[r2SCAN+rVV10] sodium silver titanium bromide NaAgTiBr₆ in P312: average Bader volume per Na atom = 9.8 Å3, average Bader volume per Ag atom = 19.5 Å3, average Bader volume per Ti atom = 9.3 Å3, average Bader volume per Br atom = 35.7 Å3
[r2SCAN+U] FeTi₄(PO₄)₆ in P1̄: average Bader volume per Fe atom = 11.2 Å3, average Bader volume per Ti atom = 6.8 Å3, average Bader volume per P atom = 2.8 Å3, average Bader volume per O atom = 15.7 Å3